Computed values

Calculations on Mg3Ni8In in R3m with DFT-r2SCAN yield a distance between nearest nickel atoms of 2.39 Å, a minimum magnesium–nickel bond distance d<sub>min</sub> of 2.78 Å and a minimum nickel–indium bond distance d<sub>min</sub> of 2.81 Å.
With DFT-r2SCAN, we obtain for La<sub>2</sub>PdAu<sub>3</sub>Ge<sub>4</sub> in P4mm a minimum palladium–germanium bond distance d<sub>min</sub> of 2.47 Å, a minimum gold–germanium bond distance d<sub>min</sub> of 2.50 Å, a minimum lanthanum–germanium bond distance d<sub>min</sub> of 3.34 Å and a minimum lanthanum–gold bond distance d<sub>min</sub> of 3.38 Å.
Calculations on Ba<sub>3</sub>P<sub>2</sub>Se<sub>8</sub> in P2<sub>1</sub>/c with r2SCAN+rVV10 yield a minimum phosphorus–selenium bond distance d<sub>min</sub> of 2.20 Å and a minimum barium–selenium bond distance d<sub>min</sub> of 3.29 Å.
Calculations on Ba2Mg4AgGe3 in P-4m2 with DFT-r2SCAN yield a minimum magnesium–germanium bond distance d<sub>min</sub> of 2.68 Å, a minimum magnesium–silver bond distance d<sub>min</sub> of 2.74 Å and a minimum barium–silver bond distance d<sub>min</sub> of 3.61 Å.
With DFT-r2SCAN, we obtain for AgMnSeF<sub>2</sub> in P4/mmm a minimum manganese–fluorine bond distance d<sub>min</sub> of 1.94 Å, a minimum silver–selenium bond distance d<sub>min</sub> of 2.74 Å and a minimum manganese–selenium bond distance d<sub>min</sub> of 2.74 Å.
Calculations on BiRh2O5 in Cmcm with DFT-r2SCAN yield a minimum rhodium–oxygen bond distance d<sub>min</sub> of 1.95 Å and a minimum bismuth–oxygen bond distance d<sub>min</sub> of 2.08 Å.
Calculations on La<sub>2</sub>Cu<sub>3</sub>Si<sub>5</sub> in Ibam with DFT-r2SCAN yield a minimum copper–silicon bond distance d<sub>min</sub> of 2.40 Å and a minimum lanthanum–silicon bond distance d<sub>min</sub> of 3.10 Å.
With DFT-r2SCAN, we obtain for Sr<sub>2</sub>AgZn<sub>3</sub> in Cm a distance between nearest zinc atoms of 2.70 Å, a minimum silver–zinc bond distance d<sub>min</sub> of 2.77 Å, a minimum strontium–zinc bond distance d<sub>min</sub> of 3.22 Å and a minimum strontium–silver bond distance d<sub>min</sub> of 3.24 Å.
With DFT-r2SCAN, we obtain for LaZn3As3 in P63/mmc a minimum zinc–arsenic bond distance d<sub>min</sub> of 2.42 Å and a minimum lanthanum–arsenic bond distance d<sub>min</sub> of 3.04 Å.
With DFT-r2SCAN, we obtain for La<sub>2</sub>Ni<sub>2</sub>Ru in C2/c a distance between nearest nickel atoms of 2.46 Å, a minimum nickel–ruthenium bond distance d<sub>min</sub> of 2.53 Å and a minimum lanthanum–ruthenium bond distance d<sub>min</sub> of 2.80 Å.
With r2SCAN+rVV10, we obtain for CsGdSeS in P-6m2 a minimum gadolinium–sulfur bond distance d<sub>min</sub> of 2.81 Å, a minimum gadolinium–selenium bond distance d<sub>min</sub> of 2.90 Å, a minimum cesium–sulfur bond distance d<sub>min</sub> of 3.48 Å and a minimum cesium–selenium bond distance d<sub>min</sub> of 3.54 Å.
With r2SCAN+rVV10, we obtain for Ca7PoBr12 in R-3 a minimum calcium–bromine bond distance d<sub>min</sub> of 2.83 Å and a minimum calcium–polonium bond distance d<sub>min</sub> of 3.15 Å.
Calculations on PtRhSe₄ in C2/m with r2SCAN+rVV10 yield a minimum rhodium–selenium bond distance d<sub>min</sub> of 2.48 Å and a minimum platinum–selenium bond distance d<sub>min</sub> of 2.50 Å.
With DFT-r2SCAN, we obtain for Ca<sub>2</sub>CmNbO<sub>6</sub> in Pc a minimum niobium–oxygen bond distance d<sub>min</sub> of 1.97 Å, a minimum calcium–oxygen bond distance d<sub>min</sub> of 2.26 Å and a nearest-neighbour distance d(Cm–O) of 2.29 Å.
Calculations on Cs<sub>2</sub>VI<sub>2</sub>Br<sub>4</sub> in I4/mmm with r2SCAN+U+rVV10 yield a minimum vanadium–bromine bond distance d<sub>min</sub> of 2.48 Å, a minimum vanadium–iodine bond distance d<sub>min</sub> of 2.76 Å and a minimum cesium–bromine bond distance d<sub>min</sub> of 3.84 Å.
With r2SCAN+rVV10, we obtain for HfSnBr<sub>6</sub> in P-31c a minimum hafnium–bromine bond distance d<sub>min</sub> of 2.62 Å and a minimum tin–bromine bond distance d<sub>min</sub> of 2.94 Å.
Calculations on Ag<sub>8</sub>Te in I4/mmm with DFT-r2SCAN yield a distance between nearest silver atoms of 2.84 Å and a minimum silver–tellurium bond distance d<sub>min</sub> of 3.02 Å.
Calculations on TlPaCl6 in R-3 with r2SCAN+rVV10 yield a minimum protactinium–chlorine bond distance d<sub>min</sub> of 2.55 Å and a minimum thallium–chlorine bond distance d<sub>min</sub> of 3.18 Å.
Calculations on cobalt sesquioxide in R-3 with r2SCAN+U yield a minimum cobalt–oxygen bond distance d<sub>min</sub> of 1.89 Å.
Calculations on Li<sub>2</sub>Au in Pnma with DFT-r2SCAN yield a minimum lithium–gold bond distance d<sub>min</sub> of 2.69 Å and a distance between nearest lithium atoms of 2.71 Å.
Calculations on Rb4GeWSe6 in P1 with r2SCAN+rVV10 yield a minimum tungsten–selenium bond distance d<sub>min</sub> of 2.32 Å, a minimum germanium–selenium bond distance d<sub>min</sub> of 2.35 Å and a minimum rubidium–selenium bond distance d<sub>min</sub> of 3.36 Å.
With r2SCAN+U+rVV10, we obtain for In<sub>2</sub>VCl<sub>5</sub> in Imm2 a minimum vanadium–chlorine bond distance d<sub>min</sub> of 2.21 Å and a minimum indium–chlorine bond distance d<sub>min</sub> of 3.08 Å.
With r2SCAN+rVV10, we obtain for K<sub>3</sub>PrTb<sub>2</sub>Se<sub>6</sub> in C2/m a minimum terbium–selenium bond distance d<sub>min</sub> of 2.89 Å, a minimum praseodymium–selenium bond distance d<sub>min</sub> of 2.98 Å and a minimum potassium–selenium bond distance d<sub>min</sub> of 3.24 Å.
Calculations on Sr<sub>4</sub>Pd<sub>2</sub>Ag<sub>5</sub> in P2/m with DFT-r2SCAN yield a distance between nearest palladium atoms of 2.67 Å, a minimum palladium–silver bond distance d<sub>min</sub> of 2.73 Å, a distance between nearest silver atoms of 2.88 Å, a minimum strontium–palladium bond distance d<sub>min</sub> of 3.09 Å and a minimum strontium–silver bond distance d<sub>min</sub> of 3.22 Å.